First-principles data

crystal & symmetry & functional & result \\
\hline
GaCrMoTe$_{4}$ (gallium chromium molybdenum telluride) & #156 & r2SCAN+rVV10 & formation energy from the elements -0.3 eV per atom \\
Ca$_{2}$NI & #166 & r2SCAN+rVV10 & ρ 4.09 g cm⁻³; energy above the lowest-energy combination of other phases -84 meV/atom; atomisation energy per atom 4.09 eV per atom \\